Task: estimate the r²SCAN+rVV10 result for SiMe3(NMe2) adsorbed on fluorinated bixbyite In2O3(111), with 10.1 F per nm² (undissociated, 0.56 molecules/nm²) (remark: one of several forms of this termination).
Answer: shortest adsorbate–surface N–In distance 2.36 Å, largest Si-N bond length change, adsorbed minus free molecule 0.110 Å, largest C-N bond length change, adsorbed minus free molecule 0.044 Å and largest Si-C bond length change, adsorbed minus free molecule -0.011 Å

Task: estimate the PBEsol on r²SCAN geometries result for an Y-for-Mo substitution in MoN [No. 62] (rich limits from the elemental reference phases or the onset of spontaneous vacancy formation, neglecting secondary compound phases) (remark: not checked against measurements; the perfect host can distort, which makes this less sure).
Answer: defect formation energy of dissolved Y, Mo-rich chemical potentials, bulk Y reference -0.86 eV and defect formation energy of dissolved Y, N-rich chemical potentials, bulk Y reference -1.93 eV

Task: estimate the HISS result for interstitial Ga near the interface of amorphous HfO2 on amorphous InGaZn4O7 (6.8 Å into the amorphous InGaZn4O7 from interface 1, bonded to 5 O at charge +3, Fermi level at the VBM of amorphous InGaZn4O7, against α-Ga) (remark: one site in one model; includes a wider rearrangement of the stack; the defect moves or rebonds away from this site; not converged with the cell's size; a hybrid's energy for a metal is a doubtful reference; not checked against measurements).
Answer: formation energy of the +3 charge state -9.65 eV

Q: What does harmonic transition-state theory on optB88-vdW//rev-vdW-DF2 give for the reaction HI* → H* + I* on Mo(110) precovered with 2.3 acac per nm² (1.75 nm² cell, acac: acetylacetonate) (remark: the same calculation in rev-vdW-DF2 missed its lab check on clean surfaces' barriers; the layer has a lower arrangement that the search missed; any barrier to entering the layer is left out; the saddle is mainly another motion than the bond's breaking)?
A: The log10 of the reactive sticking coefficient at 300 °C, neglecting site blocking by the layer is -2.8.

Q: What does r²SCAN give for interstitial Ar diffusion in Ta2N [No. 162] (remark: not checked against measurements; the lowest interstitial has a host atom off its site, which may take a high barrier to reach; in the undisturbed crystal it would dissolve less, bind to vacancies more strongly and perhaps move faster; the small cell strains the saddle, raising its energy)?
A: The energy barrier to diffusion parallel to the (001) plane uncorrected for zero-point vibrations is 0.99 eV and the migration energy E_m within the (001) plane including zero-point energy is 0.98 eV.

Q: What does harmonic transition-state theory on r²SCAN+rVV10//rev-vdW-DF2 give for the reaction Ti(N(CH3)2)2(NH3)(Cp)* → Ti(HN(CH3)2)(N(CH3)2)(NH2)(Cp)* on N/Ti-terminated TiN(100) (remark: the same calculation in rev-vdW-DF2 missed its lab check on barriers; only an estimate, as no saddle converged; further bonds break past the saddle)?
A: The base-10 logarithm of the forward reaction rate constant in s⁻¹ at 200 °C is 1.7, the base-10 logarithm of the forward reaction rate constant in s⁻¹ at 300 °C is 3.6, the base-10 logarithm of the forward reaction rate constant in s⁻¹ at 400 °C is 4.9 and the decadic logarithm of the backward rate coefficient in s⁻¹ at 300 °C is 2.4.

Q: What does r²SCAN with HSE06 band edges give for interstitial Au in HfZrO4 [No. 65] (at the chemical-potential limit giving the lowest formation energy, Δμ(Au) = 0 eV (elemental reference)) (remark: a lower state may be missing; not checked against measurements)?
A: The defect formation energy of the +3 charge state for E_F at the valence band edge is -1.49 eV, the defect formation energy of the +2 charge state for E_F at the valence band edge is 0.33 eV, the defect formation energy of the +1 charge state for E_F at the valence band edge is 2.06 eV, the defect formation energy of the 0 charge state for E_F at the valence band edge is 6.09 eV, the defect formation energy of the -1 charge state for E_F at the valence band edge is 9.28 eV and the ΔH_f (E_F = E_VBM + E_g/2) is 4.71 eV.

Q: What does HSE06 give for Hf on Al's site next to Hf on Al's site in α-Al2O3 [R-3c] (charge -1, spin 1/2, about Ci symmetry, nucleus: O with 3 Al at 1.83 to 1.97 Å and 1 Hf at 2.07 Å, 2.07 Å from the atom with the most spin, mean of 2 alike)?
A: The Fermi contact hyperfine coupling a_iso of ¹⁷O is -1.29 MHz, the anisotropic part b of the ¹⁷O hyperfine interaction (A∥ = a_iso + 2b) is -3.11 MHz, the ¹⁷O C_Q is 2.66 MHz, the EFG asymmetry (V_xx − V_yy)/V_zz is 0.81, the net unpaired spin inside the atomic Voronoi polyhedron is 0.040 electrons and the atomic p spin population ρ_p (PAW sphere) is 0.008 electrons.